Q: What does PBEsol on HSE06 geometries give for manganese on the zinc site in wurtzite zinc monoxide (charge 0, spin 5/2, about C3v symmetry, nucleus: Zn with 4 O at 1.97 to 1.98 Å, 3.23 Å from the atom with the most spin, mean of 9 alike) (remark: the isotropic part lacks core polarization)?
A: The ⁶⁷Zn isotropic hyperfine interaction A_iso is 1.46 MHz and the axial hyperfine parameter b(⁶⁷Zn) (where A∥ = a + 2b) is 0.14 MHz.